Simulation summary

ordered Ta0.2Nb0.8Mn (P4/mmm, tetragonal) | DFT-HSE06 (remark: doubtful: it includes the strain energy of another functional's geometry) | formation energy per atom: 0.49 eV/atom
Pd3Te2 (Cmcm, orthorhombic) | DFT-PBEsol | formation energy per atom: -0.35 eV/atom
Ga4BiSb3S8 (R-3m) | PET-OMat-S (machine-learned potential) | formation energy per atom: -0.26 eV/atom
BaNiGe2 (R-3m, rhombohedral) | DFT-r2SCAN | formation energy per atom: -0.51 eV/atom
SrYAgSSe2 (Cmcm) | LAK (remark: doubtful: it includes the strain energy of another functional's geometry) | formation energy per atom: -1.73 eV/atom
Pd7Cu4Ga (P-3m1, trigonal) | rev-vdW-DF2 (remark: doubtful: it includes the strain energy of another functional's geometry) | formation energy per atom: -0.21 eV/atom
V3SnSe8 (P-3m1) | MACE-MPA-0 (machine-learned potential) (remark: doubtful: it includes the strain energy of another functional's geometry) | formation energy per atom: -0.53 eV/atom
V6RhNi (Pm-3, cubic) | DFT-HSE06 | formation energy per atom: -0.28 eV/atom
Y6C3Br4Cl2 (P-1, triclinic) | rev-vdW-DF2 | formation energy per atom: -1.61 eV/atom
BiNbO4 (C2/c, monoclinic) | DFT-HSE06 | formation energy per atom: -2.12 eV/atom
Ni2Co3Cu3Al8 (Amm2) | DFT-PBEsol | formation energy per atom: -0.48 eV/atom
Ca2MgPt2 (Immm, orthorhombic) | DFT-PBEsol | formation energy per atom: -0.83 eV/atom